Computed values

a (100)-oriented tetragonal Hg$_2$TiTe$_4$ surface [I-4] was studied in r²SCAN+rVV10 (remark: perhaps lowered by a distortion), where its γ$_{surf}$ equals 0.25 J/m2. Within DFT (r2SCAN), a (102)-oriented tetragonal TlAgMgHgSe$_4$ surface [I-4] is found to have a γ$_{surf}$ of 0.32 J/m2. The (100) surface of Mn(H2PO3)(H2PO2) [Cc] was studied in r²SCAN+U+rVV10, where its γ$_{surf}$ equals 0.14 J/m2. a (010)-oriented monoclinic Zn$_3$Re$_4$Si$_5$O$_6$N$_{10}$ surface [Pm] was studied in DFT (PBEsol), where its γ$_{surf}$ equals 2.50 J/m2. Within DFT (r2SCAN), the (101) surface of Ga2ZrSn4O13 [P2/m] is found to have a γ$_{surf}$ of 1.52 J/m2. a (0001)-oriented trigonal WBe$_3$ surface [P-3m1] was studied in DFT (r2SCAN), where its γ$_{surf}$ equals 1.79 J/m2. a (511)-oriented monoclinic SrNd$_2$Ga$_2$O$_7$ surface [Cc] was studied in DFT (r2SCAN), where its γ$_{surf}$ equals 1.35 J/m2. Within r²SCAN+rVV10, a (001)-oriented monoclinic CuCdZnTe$_3$ surface [C2/m] is found to have a γ$_{surf}$ of 0.18 J/m2. A (100) slab of iridarsenite (IrAs$_2$) [P2$_1$/c] was studied in DFT (r2SCAN), where its γ$_{surf}$ equals 1.23 J/m2. Within r²SCAN+rVV10, a (113)-oriented tetragonal LiReO$_2$F$_4$ surface [P-42$_1$m] is found to have a γ$_{surf}$ of 0.25 J/m2. a (101)-oriented triclinic Mn$_{13}$Ge$_2$I$_{24}$ surface [P-1] was studied in r²SCAN+U+rVV10, where its γ$_{surf}$ equals 0.19 J/m2. a (111)-oriented CsCl-type TiFe surface (treated as non-magnetic) was studied in DFT (r2SCAN), where its γ$_{surf}$ equals 3.25 J/m2. The (0001) surface of Zr3Ti3Mo4Te3Se7S10 [P3] was studied in r²SCAN+rVV10, where its γ$_{surf}$ equals 0.14 J/m2. a (103)-oriented tetragonal LaCdSb$_2$ surface [P4/nmm] was studied in r²SCAN+rVV10, where its γ$_{surf}$ equals 0.57 J/m2. Within DFT (PBEsol), a (20-21)-oriented hexagonal VNi$_2$Be surface [P6$_3$/mmc] (treated as non-magnetic) is found to have a γ$_{surf}$ of 2.66 J/m2. Within DFT (r2SCAN), the (131) surface of Hf3NiPt2 [Cmcm] (no spin) is found to have a γ$_{surf}$ of 1.74 J/m2.